Simulation summary

Task: estimate the ωB97M-V//ωB97X-D3(BJ) result for the gas-phase ligand exchange In(CH3)3 + SiH2Cl2 → In(CH3)2Cl + SiH2ClCH3 (remark: not checked against measurements).
Answer: activation enthalpy at 298 K (from separated reactants, singlet path) 69.4 kJ/mol

Q: What does r2SCAN-D4//PBE0-D3(BJ) give for the gas-phase reaction Si(OEt)4 + H2O → Si(OH)(OEt)3 + EtOH (remark: not checked against measurements; the barrier from the reactants' complex may be much higher)?
A: The activation enthalpy at 298 K (one step, from separated reactants) is 74.4 kJ/mol.